Cs₃AgI₂ (P3̄m1, No. 164), (112̄0) facet
functional: r²SCAN
γ_surf: 0.14 J m⁻²

Cs5Ge2TeS6 (C2/m), (11-2) surface
functional: r²SCAN
γ_surf: 0.10 J m⁻²

Ba₄Be₄Si₁₉ (I4̄3m, No. 217), (211) facet
functional: r²SCAN
γ_surf: 1.09 J m⁻²

FeCoNi4 (Pmmm), (031) surface
functional: r²SCAN
γ_surf: 2.25 J m⁻²

Hf₂TeSe (P6̄m2, No. 187), (101̄2) facet
functional: r²SCAN
γ_surf: 1.18 J m⁻²

RbAu (P6₃/mmc, No. 194), (202̄1) facet
functional: r²SCAN
remark: perhaps lowered by a distortion
γ_surf: 0.04 J m⁻²

WReCo₂B₂ (Pmn2₁, No. 31), (103) facet, no spin
functional: r²SCAN
γ_surf: 3.45 J m⁻²

U₄Co₃Ni (R3m, No. 160), (0001) facet
functional: r²SCAN
γ_surf: 2.03 J m⁻²

Mn₂SiO₄ (I4̄2d, No. 122), (110) facet
functional: r²SCAN
γ_surf: 0.97 J m⁻²

HfMn₃Co₄ (Im3̄m, No. 229), (110) facet
functional: r²SCAN
γ_surf: 2.30 J m⁻²

CuMgCdInSe₄ (I4̄, No. 82), (110) facet
functional: r2SCAN+rVV10
γ_surf: 0.86 J m⁻²

Fe3Al (Fm-3m), (110) surface
functional: r²SCAN
γ_surf: 2.10 J m⁻²

Rb₂K₃Ag₄TbCu₄F₃₂ (P4, No. 75), (111) facet
functional: r²SCAN
γ_surf: 0.32 J m⁻²

MgAlNbWN₄ (Pmma, No. 51), (101) facet
functional: r²SCAN
remark: may be polar
γ_surf: 2.95 J m⁻²

Co₃Si₅ (P4̄n2, No. 118), (103) facet
functional: r²SCAN
remark: perhaps lowered by a distortion
γ_surf: 0.76 J m⁻²

CdSnSb2 (P21/c), (010) surface
functional: r2SCAN+rVV10
γ_surf: 0.33 J m⁻²

Tl₂WO₆ (P321, No. 150), (011̄1) facet
functional: r²SCAN
γ_surf: 0.76 J m⁻²

V3O4 (I4/mmm), (111) surface
functional: r²SCAN
γ_surf: 1.13 J m⁻²

Fe₅SiB₂ (I4/mcm, No. 140), (213) facet
functional: GGA-PBEsol
γ_surf: 2.73 J m⁻²

La₂PdAs₂ (P6₃/mmc, No. 194), (101̄0) facet
functional: r²SCAN
γ_surf: 1.10 J m⁻²

OsSb₂O₆ (C2/c, No. 15), (110) facet
functional: r²SCAN
remark: may be polar
γ_surf: 0.87 J m⁻²

Ca3LaSb3 (R3c), (11-20) surface
functional: r2SCAN+rVV10
γ_surf: 0.94 J m⁻²

ZnMn₂S₃ (Cmc2₁, No. 36), (310) facet
functional: r²SCAN
γ_surf: 0.55 J m⁻²

Sc₃Co₄Pd₂In₂Sn (Immm, No. 71), (110) facet
functional: r²SCAN
γ_surf: 1.72 J m⁻²

MgTiNi₂ (Fm3̄m, No. 225), (110) facet, no spin
functional: r²SCAN
γ_surf: 1.65 J m⁻²

TcMn₂Fe (Pmmm, No. 47), (101) facet
functional: r²SCAN
γ_surf: 2.34 J m⁻²

Pt2Al3Si (Cmc21), (210) surface
functional: r²SCAN
γ_surf: 1.42 J m⁻²

CoTiN₂ (P3m1, No. 156), (011̄3) facet
functional: r²SCAN
γ_surf: 1.52 J m⁻²

VP (I4₁md, No. 109), (001) facet
functional: r²SCAN
γ_surf: 2.46 J m⁻²

Mg3MoN4 (Fmm2), (111) surface
functional: r²SCAN
γ_surf: 1.32 J m⁻²

Li₁₅Mn₄O(PO₄)₃P₄ (P4̄2m, No. 111), (106) facet
functional: r²SCAN
remark: may be polar
γ_surf: 0.94 J m⁻²

KNaHgSn (P2₁/m, No. 11), (102̄) facet
functional: r2SCAN+rVV10
γ_surf: 0.46 J m⁻²